alpha-Al2O3 in R-3c, Si on Al's site next to interstitial H, charge -1, spin 1/2, about C3 symmetry, nucleus: Al with 6 O at 1.78 to 1.99 Å, 3.94 Å from the atom with the most spin, mean of 3 alike
functional: DD-PBE0 on HSE06 geometries
²⁷Al C<sub>Q</sub>: -6.01 MHz
local spin population from Voronoi analysis: 0.002 electrons

wurtzite AlN, germanium on the nitrogen site, charge 0, spin 1/2, about C1 symmetry, nucleus: Al with 3 N at 1.88 to 1.89 Å and 1 Ge at 2.26 Å, 2.26 Å from the atom with the most spin
functional: DD-PBE0 on HSE06 geometries
²⁷Al C<sub>Q</sub>: 3.29 MHz
local spin population from Voronoi analysis: 0.006 electrons